{"formula": "dissociation of adsorbed SiClI2 into adsorbed SiClI and I on Si/Ti-terminated C54 TiSi2(131) (a < b < c setting)", "xc": "rev-vdW-DF2", "Si-I bond length in the transition state (breaking bond) [angstrom]": 3.19, "magnitude of the imaginary frequency at the transition state in the rigid-slab approximation [cm^-1]": 63, "transition-state net Bader charge of the adsorbate [e]": -0.81, "ZPE difference between transition state and initial state [eV]": -0.01}